First-principles data

LAK on r2SCAN geometries predicts that a Zn atom (bonded to 4 O at 1.93 to 2.03 Å) (the lower in coupling of 2 such) in low-density a-InGaZnO<sub>4</sub> (ρ = 5.24 g/cm³) (pristine, quenched model 5) (remark: such values missed their lab check; a learned potential made the glass) has an electric quadrupole interaction constant C_Q(⁶⁷Zn) of -20.1 MHz.